Computed values

| crystal | space group | functional | result |
|---|---|---|---|
| orthorhombic Zr2BaS4 | Cmcm | DFT (r2SCAN) | principal EFG component Vzz at the Ba site 5.91 ×10²¹ V/m²; asymmetry parameter of the electric field gradient at Ba 0.44; size of the Ba NMR quadrupolar coupling CQ 33.7 MHz; maximum barium nuclear quadrupole resonance (NQR) frequency 17.4 MHz; principal EFG component Vzz at the Zr site -3.42 ×10²¹ V/m²; asymmetry parameter of the electric field gradient at Zr 0.78 |
| orthorhombic Pd5LaP2 | Immm | DFT (r2SCAN) | principal EFG component Vzz at the La site -4.58 ×10²¹ V/m²; asymmetry parameter of the electric field gradient at La 0.53; size of the La NMR quadrupolar coupling CQ 22.8 MHz; maximum lanthanum nuclear quadrupole resonance (NQR) frequency 4.75 MHz; principal EFG component Vzz at the P site -3.43 ×10²¹ V/m²; asymmetry parameter of the electric field gradient at P 0.94 |
| orthorhombic CuZr4O2 | Cmcm | DFT (r2SCAN) | principal EFG component Vzz at the Cu site 3.02 ×10²¹ V/m²; asymmetry parameter of the electric field gradient at Cu 0.39; size of the Cu NMR quadrupolar coupling CQ 16.0 MHz; maximum copper nuclear quadrupole resonance (NQR) frequency 8.22 MHz; principal EFG component Vzz at the O site 1.62 ×10²¹ V/m²; asymmetry parameter of the electric field gradient at O 0.63 |
| rhombohedral double perovskite BiBa2SbO6 | - | DFT (r2SCAN) | principal EFG component Vzz at the Ba site 3.38 ×10²¹ V/m²; asymmetry parameter of the electric field gradient at Ba 0.00; size of the Ba NMR quadrupolar coupling CQ 19.3 MHz; maximum barium nuclear quadrupole resonance (NQR) frequency 9.65 MHz; principal EFG component Vzz at the Bi site 0.35 ×10²¹ V/m²; asymmetry parameter of the electric field gradient at Bi 0.00 |
| LaRhSi | P213 | DFT (r2SCAN) | principal EFG component Vzz at the Si site 4.04 ×10²¹ V/m²; asymmetry parameter of the electric field gradient at Si 0.00 |
| orthorhombic Ga3AuCa | Cmcm | DFT (r2SCAN) | principal EFG component Vzz at the Ca site 1.93 ×10²¹ V/m²; asymmetry parameter of the electric field gradient at Ca 0.01; size of the Ca NMR quadrupolar coupling CQ 1.90 MHz; maximum calcium nuclear quadrupole resonance (NQR) frequency 0.407 MHz |
| cubic Sn2Pd6Sr3 | Im-3m | DFT (r2SCAN) | principal EFG component Vzz at the Sr site 8.72 ×10²¹ V/m²; asymmetry parameter of the electric field gradient at Sr 0.00; size of the Sr NMR quadrupolar coupling CQ 64.3 MHz; maximum strontium nuclear quadrupole resonance (NQR) frequency 10.7 MHz; principal EFG component Vzz at the Pd site 7.57 ×10²¹ V/m²; asymmetry parameter of the electric field gradient at Pd 0.86 |
| monoclinic ScY5S6 | C2/m | DFT (r2SCAN) | principal EFG component Vzz at the Sc site 0.24 ×10²¹ V/m²; asymmetry parameter of the electric field gradient at Sc 0.18; size of the Sc NMR quadrupolar coupling CQ 1.29 MHz; maximum scandium nuclear quadrupole resonance (NQR) frequency 0.275 MHz |
| La2Ru2Ge2B | C2/m | DFT (r2SCAN) | principal EFG component Vzz at the La site 2.99 ×10²¹ V/m²; asymmetry parameter of the electric field gradient at La 0.66; size of the La NMR quadrupolar coupling CQ 14.9 MHz; maximum lanthanum nuclear quadrupole resonance (NQR) frequency 3.04 MHz; principal EFG component Vzz at the Ru site 2.44 ×10²¹ V/m²; asymmetry parameter of the electric field gradient at Ru 0.52 |
| tetragonal GaPtRhHf | I-4m2 | DFT (r2SCAN) | principal EFG component Vzz at the Ga site 2.29 ×10²¹ V/m²; asymmetry parameter of the electric field gradient at Ga 0.00; size of the Ga NMR quadrupolar coupling CQ 9.48 MHz; maximum gallium nuclear quadrupole resonance (NQR) frequency 4.74 MHz |
| triclinic Sn4SrSe6 | P1 | r2SCAN+rVV10 | principal EFG component Vzz at the Sr site 5.12 ×10²¹ V/m²; asymmetry parameter of the electric field gradient at Sr 0.20; size of the Sr NMR quadrupolar coupling CQ 37.8 MHz; maximum strontium nuclear quadrupole resonance (NQR) frequency 6.28 MHz |
| monoclinic Sc6Te2S | C2/m | DFT (r2SCAN) | principal EFG component Vzz at the Te site -10.7 ×10²¹ V/m²; asymmetry parameter of the electric field gradient at Te 0.05; principal EFG component Vzz at the S site -1.34 ×10²¹ V/m²; asymmetry parameter of the electric field gradient at S 0.27; size of the S NMR quadrupolar coupling CQ 2.25 MHz; maximum sulfur nuclear quadrupole resonance (NQR) frequency 1.14 MHz |
| orthorhombic SnSrRbSe3 | Cmcm | r2SCAN+rVV10 | principal EFG component Vzz at the Rb site -2.20 ×10²¹ V/m²; asymmetry parameter of the electric field gradient at Rb 0.39; size of the Rb NMR quadrupolar coupling CQ 7.09 MHz; maximum rubidium nuclear quadrupole resonance (NQR) frequency 3.63 MHz; principal EFG component Vzz at the Sr site 2.55 ×10²¹ V/m²; asymmetry parameter of the electric field gradient at Sr 0.48 |
| LaSe2 | P4/nmm | r2SCAN+rVV10 | principal EFG component Vzz at the La site -1.65 ×10²¹ V/m²; asymmetry parameter of the electric field gradient at La 0.00; size of the La NMR quadrupolar coupling CQ 8.23 MHz; maximum lanthanum nuclear quadrupole resonance (NQR) frequency 1.76 MHz |
| orthorhombic GaAu6Ba2Ge | Immm | DFT (r2SCAN) | principal EFG component Vzz at the Ba site -0.78 ×10²¹ V/m²; asymmetry parameter of the electric field gradient at Ba 0.37; size of the Ba NMR quadrupolar coupling CQ 4.45 MHz; maximum barium nuclear quadrupole resonance (NQR) frequency 2.28 MHz; principal EFG component Vzz at the Ga site -3.89 ×10²¹ V/m²; asymmetry parameter of the electric field gradient at Ga 0.40 |
| monoclinic TiPuCl6 | C2/m | r2SCAN+U+rVV10 | principal EFG component Vzz at the Ti site 8.73 ×10²¹ V/m²; asymmetry parameter of the electric field gradient at Ti 0.14; size of the Ti NMR quadrupolar coupling CQ 52.1 MHz; maximum titanium nuclear quadrupole resonance (NQR) frequency 11.2 MHz |